When HfPt3S6Se2 (P3m1) is calculated with LDA, the calculated energy band gap is 0.41 eV.

We ran HSE06 on InAl2P2Sb (P3m1) (+3.6% biaxial strain in the (0001) plane) and found that its calculated energy band gap is 0.32 eV.

When MgPb4SSe4 (R3m) is calculated with r2SCAN+rVV10+SOC, the calculated energy band gap is 0.63 eV.

When GeIrPd (P6_3mc) is calculated with HISS, the calculated energy band gap is 0.00 eV.

When PdPt2 (I4/mmm) is calculated with HSE06, the calculated energy band gap is 0.00 eV.

When Pb4Se5Sn (C2/m) is calculated with PBEsol (remark: doubtful: the gap is so narrow that the bands may be crossed or inverted), the calculated energy band gap is 0.06 eV.

We ran r2SCAN on ZnZrF6 (R-3) (+1.6% uniaxial strain along [0001]) and found that its calculated energy band gap is 6.80 eV.

We ran HSE06 on TiSe (Pnma) and found that its calculated energy band gap is 0.00 eV.